* InGaZnO4 (amorphous, quench rate = 270 K/ps), H atom (neighbours Zn at 1.67 Å (which has 3 O), In at 1.84 Å (5 O); nearest O at 2.54 and 2.57 Å) at interstitial H (charge -1; as H on metal; nearest metals Zn at 1.7 Å, In at 1.8 Å, Ga at 3.0 Å, Zn at 3.0 Å and Ga at 3.5 Å): r²SCAN (remark: such values missed their lab check, which had only other elements; a learned potential made the glass; usually not the lowest form at this charge) NQCC C_Q for ²H 0.075 MHz, electric-field-gradient (EFG) asymmetry η 0.15